crystal	system	method	Y 4d weight in the excess-electron MO of the relaxed anion [%]	Y 5s weight in the excess-electron MO of the relaxed anion [%]	C 2p weight in the excess-electron MO of the relaxed anion [%]	fraction of the relaxed anion's excess-electron orbital outside the occupied free-atom shells [%]	root-mean-square radius of the excess electron's orbital at the optimized anion geometry [Å]
gaseous YCp2(SiH3)	name: bis(cyclopentadienyl)(silyl)yttrium	ωB97M-V//ωB97X-D3(BJ)	46	24	11	17	2.5